KMgSb (P4/nmm, no. 129), -3% (110) biaxial strain | LDA | lattice strain perpendicular to the (110) planes: 1.829 %
NbW (I4$_1$/amd, no. 141), -3% (110) biaxial strain | GGA-PBE | lattice strain perpendicular to the (110) planes: 3.381 %
stannite copper cadmium germanium selenide, -0.75% (110) biaxial strain | r²SCAN | lattice strain perpendicular to the (110) planes: 0.618 %
iron monoaluminide (Pm$\bar{3}$m, no. 221), -2% (110) biaxial strain | GGA-PBEsol (remark: doubtful) | lattice strain perpendicular to the (110) planes: 1.087 %
Cd$_2$SO (P4/mmm, no. 123), -0.5% (110) biaxial strain | r²SCAN | lattice strain perpendicular to the (110) planes: 0.464 %
TiCrN$_2$ (P4/mmm, no. 123), -2.4% (110) biaxial strain | GGA-PBEsol | lattice strain perpendicular to the (110) planes: 1.026 %
Cr$_3$P (I$\bar{4}$2m, no. 121), -1% (110) biaxial strain | GGA-PBE | lattice strain perpendicular to the (110) planes: 0.756 %
Sr$_2$TiNbO$_6$ (P4/mmm, no. 123), -1.6% (110) biaxial strain | GGA-PBEsol | lattice strain perpendicular to the (110) planes: 1.236 %
Sr₂HfRuO₆ (P4/mmm), +3% biaxial strain in the (110) plane | GGA-PBE | lattice strain perpendicular to the (110) planes: -1.367 %
In2Al5As7 (I-4m2), -1.5% biaxial strain in the (110) plane | GGA-PBEsol | lattice strain perpendicular to the (110) planes: 1.526 %
PbTi2SnO6 (P4mm), +0.75% biaxial strain in the (110) plane | r²SCAN | lattice strain perpendicular to the (110) planes: -0.567 %
ThAu$_2$Al$_2$ (P4/nmm, no. 129), +0.75% (110) biaxial strain | r²SCAN | lattice strain perpendicular to the (110) planes: -0.691 %
LiBeAs (P4/nmm, no. 129), +0.75% (110) biaxial strain | GGA-PBE | lattice strain perpendicular to the (110) planes: -0.732 %
RuIrSi4 (P4/mmm), -1% biaxial strain in the (110) plane | GGA-PBE | lattice strain perpendicular to the (110) planes: 1.879 %
InGa$_3$Al$_2$P$_6$ (P$\bar{4}$m2, no. 115), -3% (110) biaxial strain | GGA-PBEsol | lattice strain perpendicular to the (110) planes: 2.878 %
TeSe$_2$ (P4$_3$2$_1$2, no. 96), -1% (110) biaxial strain | GGA-PBE | lattice strain perpendicular to the (110) planes: 0.424 %
ordered ZnS$_{0.5}$Se$_{0.5}$ (P$\bar{4}$m2, no. 115), +1.5% (110) biaxial strain | GGA-PBE | lattice strain perpendicular to the (110) planes: -1.694 %
Pb2HfZrO6 (I4mm), +1% biaxial strain in the (110) plane | r²SCAN | lattice strain perpendicular to the (110) planes: -0.652 %
Pb$_2$ZrSnO$_6$ (P4mm, no. 99), +0.5% (110) biaxial strain | GGA-PBEsol | lattice strain perpendicular to the (110) planes: -0.392 %
MoGaAs (I4mm, no. 107), -0.8% (110) biaxial strain | GGA-PBEsol | lattice strain perpendicular to the (110) planes: 0.301 %
Ba2RuNbO6 (P4/mmm), +1.6% biaxial strain in the (110) plane | GGA-PBE | lattice strain perpendicular to the (110) planes: -1.066 %
ordered W$_{0.75}$Mo$_{0.25}$O$_3$ (P4/mmm, no. 123), +2% (110) biaxial strain | LDA | lattice strain perpendicular to the (110) planes: -1.567 %
Cu (Fm-3m), +3% biaxial strain in the (110) plane | GGA-PBE (remark: doubtful) | lattice strain perpendicular to the (110) planes: -2.080 %
tetragonal pentamolybdenum trisilicide (I4/mcm, no. 140), +3% (110) biaxial strain | GGA-PBEsol | lattice strain perpendicular to the (110) planes: -2.006 %